Computed values

[rev-vdW-DF2] α-cristobalite SiO2(101) with 4.9 single silanols per nm², band of the bend of OH bonded to Si (mixed with the Si-O stretch of OH bonded to Si; motion of the slab's own bonds; 3 modes per cell) at the reacting site before the step O-H* + Si(nPr)(OMe)3 → O-Si(nPr)(OMe)2* + MeOH, 1.6 nm² cell (remark: not checked against measurements): surface-normal component of the infrared intensity per cell = 27 km/mol
[GGA-PBEsol] β-Si3N4(0001) with 6.0 NH2 and 6.0 NH per nm², band of the symmetric N-H stretch of weakly hydrogen-bonded NH2 bonded to Si (one mode per cell) at the reacting site after the step N-H* + Ru(EtCp)(dmpd) → N-Ru(EtCp)* + Hdmpd (dmpd = 2,4-dimethylpentadienyl), 1.5 nm² cell (remark: not checked against measurements; the product may have lower forms; rough, from few k-points): total in-plane IR intensity per cell (both components added) = 10 km/mol
[r2SCAN+rVV10] H-covered Si(001)-2×1, band of the bend of SiH bonded to B and two Si (mixed with the wag of BH2 bonded to two Si; the lower in wavenumber of 2 such; one mode per cell) at the reacting site after the step BH3(g) + H* → BH2* + H2(g) (at a surface Si atom), 2.4 nm² cell (remark: not checked against measurements; other bonds also changed, which the equation doesn't show; the product may have lower forms): surface-normal component of the infrared intensity per cell = 0.7 km/mol
[GGA-PBEsol] amorphous HfO2 surface model (OH coverage = 6.7 nm⁻²), band of the Hf-Cl stretch of Cl bonded to Hf (the lower in wavenumber of 2 such; one mode per cell) at the reacting site after the step O-HfCl3* + H2O → O-HfCl2(OH)* + HCl (earlier: HfCl4 binds at O-H and loses Cl as HCl), slab model with a cell area of 1.2 nm² (remark: not checked against measurements; one small patch, and a learned potential made the glass; the product may have lower forms; less sure, as it couples to atoms that were held; rough, from few k-points): total in-plane IR intensity per cell (both components added) = 120 km/mol
[GGA-PBEsol] pristine Ru(0001) slab, band of the symmetric N-H stretch of NH2 bonded to N and Ru (one mode per cell) at the reacting site after the step N2H4 → NHNH2* + H* (N2H4 dissociates at a bond to H), slab model with a cell area of 1.0 nm² (remark: not checked against measurements; the product may have lower forms): surface-normal component of the infrared intensity per cell = 0.8 km/mol
[GGA-PBEsol] amorphous InGaZnO4 surface model (OH coverage = 6.9 nm⁻²), band of the Al-O stretch of OH bonded to Al (mixed with the Al-O stretch of O bonded to Al, Ga and Zn; the higher in wavenumber of 2 such; one mode per cell) at the reacting site after the step O-AlMe(OiPr)* + H2O → O-Al(OH)(OiPr)* + CH4 (earlier: AlMe2(OiPr) monomer binds at O-H and loses Me as CH4), slab model with a cell area of 1.2 nm² (remark: not checked against measurements; one small patch, and a learned potential made the glass; the product may have lower forms; rough, from few k-points): total in-plane IR intensity per cell (both components added) = 37 km/mol